* zinc-blende boron monoarsenide, substitutional Ni on the B site, charge -1, 2 unpaired electrons: HSE06 (remark: from a small supercell, whose images affect the defect strongly; rough, as an atom is too loosely held to be harmonic) force constant k of the Ni–As stretch (4 nearest As atoms) 11.7 eV/Å²
* interstitial O in amorphous In-Ga oxide (In:Ga = 1:1), at a site where it rests at charge 0 as a peroxide ion, with O bonded to Ga at 1.89 Å, In at 2.21 Å, and O bonded to In at 2.15 Å, Ga at 2.27 Å, In at 2.37 Å: HSE06 (remark: a learned potential made the glass; not checked against measurements, and a related check on crystals missed; a single hole may be bound too weakly; one site in one model) (0/-) charge transition level below the CBM 0.80 eV, (-/2-) charge transition level below the CBM 1.08 eV, (0/-) charge transition level above the VBM 1.77 eV, (-/2-) charge transition level above the VBM 1.48 eV
* diamond cubic Si in Fd-3m, F on Si's site, neutral, 1 unpaired electron, F relaxed off the site, like an interstitial beside a vacancy: HSE06 (partly with r²SCAN force constants) + T-matrix and Boltzmann transport (remark: the same calculation in r2SCAN missed its lab check; leaves out scattering by the defect's spin or reorientation; rough, as it's largely extrapolated to long waves; rough, as its spin state depends on the k-points; rough, as an atom is too loosely held to be harmonic) phononic thermal conductivity at 300 K with 1 × 10²¹ defects per cubic centimetre 15.8 W/m·K
* 4H-carborundum, B interstitial, in its lowest form at each charge: DD-r²SCAN (remark: not checked against measurements) (3+/2+) charge transition level above the VBM 1.06 eV, d(ET − EV)/dp, +3/+2 level 7 meV/GPa, d[EC − ε(+3/+2)]/dP -4 meV/GPa
* helium–iron neutral-atom pair in isolation, lowest electronic state found, spin-unrestricted: scalar-relativistic MP2 (remark: unlike r2SCAN's) excess of α over β electrons at an interatomic distance of 0.7 Å 2
* Ge-doped polar orthorhombic Hf0.5Zr0.5O2 (Pca2₁) with Ge on 6.25% of cation sites, (001) film at +2% biaxial strain, one quasi-random Hf15Zr15Ge2O64 cell: r²SCAN+rVV10 effective coordination number of oxygen 3.1, average first-shell bond length of O 2.113 Å
* Au adatom on freestanding monolayer 1T-SnS2: r²SCAN+rVV10 (remark: such values missed their lab check) (2+/+) charge transition level above the VBM -0.85 eV, (2+/+) charge transition level below the CBM 2.80 eV, ε(+2/+1) − E_vac -7.96 eV, (+/0) charge transition level above the VBM 1.40 eV, (+/0) charge transition level below the CBM 0.55 eV, ε(+1/0) − E_vac -5.71 eV
* Al3Ni in Pnma, migration of a lattice Al atom into a neighboring V_Al site, 2.83 Å jump with fractional vector 0, -0.39, 0, from the 8d Al site to an equivalent one: r2SCAN (remark: not checked against measurements) activation barrier for the jump 0.89 eV
* amorphous InGaZnO4 containing an O_i defect, at a site where it rests at charge 0 as a peroxide ion, with O bonded to Ga at 2.04 Å, Zn at 2.16 Å, In at 2.27 Å, and O bonded to Ga at 2.06 Å, Ga at 2.15 Å, In at 2.42 Å, Fermi level at the conduction band minimum, against ½O2: r2SCAN (remark: a learned potential made the glass; not checked against measurements, and a related check on crystals missed; one site in one model) ΔEf (charge 0) 0.57 eV, ΔEf (charge -2) -0.63 eV
* V_O in amorphous In-Ga-Zn-O (In:Ga:Zn = 5:1:6 at. ratio), mean over samples: DD-PBE0 (remark: a learned potential made the glass; not checked against measurements; some of its traps are shallow in r2SCAN, and may ionise in a larger cell) (+2/0) charge transition level below the conduction band minimum, between the most stable site of each charge state -0.07 eV
* gas-phase reaction SnMe(NMe2)3 + HF → SnF(NMe2)3 + CH4: transition-state theory on r²SCAN-D4//PBE0-D3(BJ) (remark: not checked against measurements; the barrier from the reactants' complex may be much higher) common logarithm of the pseudo-unimolecular rate constant in s⁻¹ at 200 °C with the co-reactant at 100 Pa -4.9, common logarithm of the pseudo-unimolecular rate constant in s⁻¹ at 300 °C with the co-reactant at 100 Pa -3.6, common logarithm of the pseudo-unimolecular rate constant in s⁻¹ at 400 °C with the co-reactant at 100 Pa -2.7
* thermal ALD of Mo on Mo(110) from Mo(CH2CHCH2)Cp(CO)2, then NH3, then H2, doses: 10 Pa for 2 s then 100 Pa for 10 s then 100 Pa for 10 s, with 5 s purges: a mean-field microkinetic model on rev-vdW-DF2 (worse than guessing on published processes) (remark: this model missed its lab check; the precursor already loosens a ligand as it lands; the model has no sink for the precursor's carbon, so any that stays limits growth; no growth of Mo, with solid MoC favoured; that may be false, as this functional puts deposition too far uphill) net growth per cycle of molybdenum at a deposition temperature of 200 °C 0.00 atoms/nm², net growth per cycle of molybdenum at a deposition temperature of 400 °C 0.042 atoms/nm²